Al-doped Nb(110) (one substitutional dopant, site 2.2 Å below the surface) by RPBE on rescaled rev-vdW-DF2 geometries (remark: the same calculation in rev-vdW-DF2 missed its lab check on pure metals) -> formation energy of substitutional Al on the Nb site (referenced to the elemental solids) -0.44 eV, ΔE_seg (this site minus the equivalent site at 4.6 Å depth) 0.25 eV